Compound & Space group & Case & Theory & Remark & Result & experimental value \\
\hline
La$_2$PdAs$_2$ & P6$_3$/mmc, No. 194 & pressure: 1.5 GPa & r2SCAN+SOC & - & density of electronic states g(E) within roughly 0.2 eV on either side of the Fermi level 0.175 states/eV per atom & - \\
Na2GeI4 & I4/mmm & - & r2SCAN meta-GGA & - & direction-averaged hole mass m$_h$ (harmonic mean) 0.127 m_e & - \\
Pd3Sn & P63/mmc & - & DFT (PBEsol) & - & density of electronic states g(E) within roughly 0.2 eV on either side of the Fermi level 0.342 states/eV per atom & - \\
cubic sodium selenoantimonate & I$\bar{4}$3m, No. 217 & - & DFT (PBEsol) & - & E$_{form}$ -0.70 eV/atom & - \\
Ga$_2$Se$_2$Te & I4$_1$md, No. 109 & - & HSE06 hybrid DFT & doubtful & effective mass of electrons 0.39 m_e & - \\
Co$_2$Ni$_3$Al$_4$ & Pmmm, No. 47 & - & r2SCAN meta-GGA & doubtful: it includes the strain energy of another functional's geometry & E$_{form}$ -0.14 eV/atom & - \\
C$_8$H$_8$O$_2$Te$_2$ & P$\bar{1}$, No. 2 & - & HSE06+D3 & - & density ρ 2.624 g/cm³; ⟨d$_{NN}$⟩ 1.240 Å; lattice parameter a 4.084 Å; lattice parameter b 5.926 Å; unit cell dimension c 10.49 Å; mean bond length between the Te site and its 2 nearest neighbours 2.093 Å & - \\
LuBiO$_3$ & R3c, No. 161 & - & DFT (PBEsol) & - & atomic volume 14.9 Å³ per atom & - \\
C15 CaPt$_2$ & - & - & DFT (PBEsol) & - & density of electronic states g(E) within roughly 0.2 eV on either side of the Fermi level 0.719 states/eV per atom & - \\
CoNi & Pmma, No. 51 & - & DFT (PBEsol) & - & density of electronic states g(E) within roughly 0.2 eV on either side of the Fermi level 1.050 states/eV per atom; average electron speed at the Fermi level 2.621 10⁵ m/s; spin polarization P close to the Fermi level -71.96 %; highest spin moment of any atom 1.695 μB; magnetocrystalline anisotropy energy (positive for an easy axis) -0.001 meV per atom; uniaxial magnetocrystalline anisotropy constant K$_u$ (positive for easy axis) -0.009 MJ/m³ & Co0.5Ni0.5 (alloy, Fm-3m): magnetic anisotropy constant = -0.0108 MJ/m³ (293 K, K1; composition in %); CoNi (Fm-3m): ordered moment = 1.8 μB (for Co, neutron diffraction) \\
Rh7Ag & Fm-3m & +1.2% biaxial strain in the (001) plane & HSEsol & - & calculated electronic band gap 0.00 eV & - \\
MgScRhPt & P$\bar{4}$2m, No. 111 & - & SG4 & - & atomic volume 15.8 Å³ per atom & - \\
TaTiNbMo$_3$ & P2$_1$/m, No. 11 & - & TM & doubtful: it includes the strain energy of another functional's geometry & E$_{form}$ -0.08 eV/atom & - \\
Ir2NiCu2Al5 & Cm & - & HSE06 hybrid DFT & doubtful: it includes the strain energy of another functional's geometry & E$_{form}$ -0.59 eV/atom & - \\
CaFeSb$_2$ & P4/nmm, No. 129 & pressure: 3 GPa & DFT-LDA & - & net magnetic moment μ 0.00 μB/atom & - \\
α2-trititanium aluminide & - & biaxial ε$_∥$ = +2.4%, (10$\bar{1}$0) plane & HSE06 hybrid DFT & - & calculated electronic band gap 0.00 eV & unstrained Ti3Al (P63/mmc): band gap = 0 eV (metallic, no gap) \\
BaCu2S2 & I4/mmm & +5.4% shear strain between [001] and [100] & DFT (PBEsol) & without LO-TO splitting & highest Γ-point phonon frequency 304 cm-1 & - \\
CaIrO3-type gallium oxide & Cmcm, No. 63 & - & DFT (PBEsol) & without LO-TO splitting & highest Γ-point phonon frequency 630 cm-1 & Ga2O3 (β, C2/m): highest zone-centre phonon = 766.7 cm⁻¹ (298 K, Ag(10), highest Raman-active mode) \\
Ni2Ge3Si & Aem2 & at 1.5 GPa & DFT (PBEsol) & - & atomic volume 14.1 Å³ per atom & - \\
VAu$_4$ & C2/m, No. 12 & - & HSE12s & - & net magnetic moment μ 0.00 μB/atom & VAu4 (I4/m): saturation moment per atom = 0.2 μB (0 K, approximate value, ordered alloy) \\
FePdNi & I4mm & - & mBEEF & - & E$_{form}$ -0.12 eV/atom & - \\
Sn5SSe4 & C2/m & - & DFT (PBEsol) & - & E$_{form}$ -0.45 eV/atom & - \\
CoNi$_2$Zn & P4/mmm, No. 123 & - & MS-B86bl & - & atomic volume 11.1 Å³ per atom & - \\
C8H10N2O6 & P1 & - & M11 & - & calculated E$_g$^dir 9.903 eV & - \\
Ba$_2$SnTe$_3$ & C2/c, No. 15 & biaxial ε$_∥$ = -0.75%, (001) plane & r2SCAN-L & - & calculated electronic band gap 1.93 eV & - \\
KIn$_2$TiCl$_6$ & R3, No. 146 & uniaxial strain ∥ [1$\bar{1}$00]: -1% & PBEsol+DMFT & - & maximum PM-phase persistent d-shell moment 0.997 μB; maximum short-time (τ = 0) d-shell moment 1.392 μB & - \\
Ba$_3$As$_2$S$_8$ & P$\bar{3}$m1, No. 164 & biaxial ε$_∥$ = -1.5%, (0001) plane & DFT (PBEsol) & - & effective mass of electrons 0.32 m_e & - \\
HfZrAg$_8$ & C2/m, No. 12 & - & HSE06 hybrid DFT & - & calculated electronic band gap 0.00 eV & - \\
TaTiRu$_{10}$ & Pmmm, No. 47 & - & SevenNet-0 (machine-learned potential) & - & E$_{form}$ -0.13 eV/atom & - \\
WC-type molybdenum monocarbide & - & uniaxial strain ∥ [1$\bar{1}$00]: +2% & DFT-LDA & - & density of electronic states g(E) within roughly 0.2 eV on either side of the Fermi level 0.213 states/eV per atom; average electron speed at the Fermi level 5.735 10⁵ m/s; strain energy 7.454 meV per atom; tension-positive uniaxial stress 11.77 GPa & - \\
MgAu$_2$SnS$_4$ & P$\bar{4}$2m, No. 111 & - & SevenNet-l3i5 (machine-learned potential) & - & lowest optical phonon frequency at Γ (imaginary shown as negative) -45.33 cm-1 & - \\
MgCd2ZnTe4 & Pmm2 & - & r2SCAN meta-GGA & - & calculated E$_g$^dir 1.673 eV & - \\